carbon in Fd-3m, complex of substitutional S and a single vacancy (S_C–Va_C), charge -1, spin 1/2, about D3d symmetry, nucleus: C with 3 C at 1.52 to 1.55 Å and 1 S at 1.97 Å, 1.97 Å from the atom with the most spin, mean of 6 alike; HSE06 hybrid DFT; principal ¹³C hyperfine value (smallest in size) 40.6 MHz; principal ¹³C hyperfine value (middle in size) 41.4 MHz; principal ¹³C hyperfine value (largest in size) 68.0 MHz; core-polarization part of the isotropic ¹³C hyperfine coupling -9.64 MHz
4H-silicon carbide, complex of a S atom occupying a C lattice site and a vanadium atom occupying a Si lattice site, 4H polytype, charge 0, spin 3/2, on the quasi-cubic site of C and the quasi-cubic site of Si, about Cs symmetry, nucleus: C with 3 Si at 1.81 to 1.83 Å and 1 V at 2.04 Å, 2.04 Å from the atom with the most spin, mean of 2 alike; HSE06 hybrid DFT; principal ¹³C hyperfine value (smallest in size) -8.58 MHz; principal ¹³C hyperfine value (middle in size) -8.81 MHz; principal ¹³C hyperfine value (largest in size) -11.0 MHz; core-polarization part of the isotropic ¹³C hyperfine coupling 0.24 MHz